Simulation summary

α-cristobalite SiO2(101) with an F coverage of 4.9 nm⁻², ligand transfer F* + HBr → Br* + HF, which hands Br to a top Si atom (originally bonded to 3 O and 1 F), 1.63 nm² surface cell / r²SCAN+rVV10 / interatomic Br-Si distance in the activated complex (bond made by the reaction) 2.53 Å / interatomic H-F distance in the activated complex (bond made by the reaction) 1.11 Å / hydrogen-bromine distance in the transition-state geometry, for the bond that breaks 1.72 Å / fluorine-silicon distance in the transition-state geometry, for the bond that breaks 1.86 Å / lower-bound estimate of the imaginary harmonic frequency at the transition state 366 cm⁻¹